Calculated properties

(01-12)-oriented rhombohedral AuCrO2 surface (space group R-3m, No. 166) / DFT-r2SCAN / surface energy per unit area: 1.10 J/m^2
B8SbAs5P2 (space group Pm), (010) surface / DFT-r2SCAN / surface energy per unit area: 1.28 J/m^2
(11-20)-oriented rhombohedral Ba3Ir2O9 surface (space group R-3c, No. 167) / DFT-r2SCAN / surface energy per unit area: 0.64 J/m^2
(0 1 1)-oriented triclinic Bi12AuTa3O28 surface (space group P1, No. 1) / DFT-r2SCAN (remark: may be polar) / surface energy per unit area: 0.68 J/m^2
(1 1 0)-oriented orthorhombic LaAl2As3 surface (space group Cmc2_1, No. 36) / DFT-r2SCAN / surface energy per unit area: 0.65 J/m^2
(1 3 0)-oriented tetragonal ordered Mg0.2Zn0.8Te surface (space group I-4, No. 82) / r²SCAN+rVV10 / surface energy per unit area: 0.51 J/m^2
(01-12)-oriented trigonal Ta2C surface (space group P-3m1, No. 164) / DFT-r2SCAN / surface energy per unit area: 3.05 J/m^2
(10-17)-oriented rhombohedral MgHf(BO3)2 surface (space group R-3, No. 148) / r²SCAN+rVV10 / surface energy per unit area: 1.20 J/m^2
(0 2 1)-oriented monoclinic Ag2AlTe3 surface (space group Cc, No. 9) / DFT-r2SCAN (remark: perhaps lowered by a distortion) / surface energy per unit area: 0.28 J/m^2
monoclinic Al3O4(OH) (space group C2, No. 5), (3 1 -1)-oriented surface / DFT-r2SCAN / surface energy per unit area: 1.75 J/m^2
(0 0 1)-oriented triclinic K15Ga7Al8O28(NH2)F3 surface (space group P1, No. 1) / DFT-r2SCAN (remark: may be polar) / surface energy per unit area: 0.80 J/m^2
(0001)-oriented rhombohedral CoAl3O6 surface (space group R3, No. 146), no spin / DFT-r2SCAN (remark: may be polar) / surface energy per unit area: 2.16 J/m^2
B2S3 (space group Cm), (001) surface / r²SCAN+rVV10 / surface energy per unit area: 0.09 J/m^2
ThTiN2 (space group Pmmn), (102) surface / DFT-r2SCAN / surface energy per unit area: 1.45 J/m^2
(11-21)-oriented hexagonal Ba2Si surface (space group P-62m, No. 189) / DFT-r2SCAN / surface energy per unit area: 0.51 J/m^2
(10-10)-oriented rhombohedral BaCN2 surface (space group R3c, No. 161) / DFT-r2SCAN / surface energy per unit area: 0.27 J/m^2
(0 1 0)-oriented monoclinic CuMgSi2O6 surface (space group P2_1/c, No. 14) / DFT-r2SCAN / surface energy per unit area: 1.03 J/m^2
(1 1 0)-oriented tetragonal LaMgGe surface (space group P4/nmm, No. 129) / DFT-r2SCAN / surface energy per unit area: 0.94 J/m^2
(1 1 0)-oriented L10 TiAl surface / DFT-r2SCAN / surface energy per unit area: 1.69 J/m^2
(1 1 1)-oriented cubic FeRh2Zn surface (space group Fm-3m, No. 225) / DFT-r2SCAN / surface energy per unit area: 2.48 J/m^2
(1 1 0)-oriented orthorhombic Pd6Hg2Sb surface (space group Cmmm, No. 65) / DFT-r2SCAN / surface energy per unit area: 1.14 J/m^2
(10-14)-oriented rhombohedral MgB2N2 surface (space group R-3m, No. 166) / r²SCAN+rVV10 / surface energy per unit area: 0.72 J/m^2
(1 0 0)-oriented cubic Mg7VO8 surface (space group Fm-3m, No. 225) / DFT-r2SCAN / surface energy per unit area: 3.06 J/m^2
(0 1 0)-oriented orthorhombic Ni3Cu6Ag2Au2Al6 surface (space group Cmmm, No. 65), no spin / DFT-r2SCAN / surface energy per unit area: 1.00 J/m^2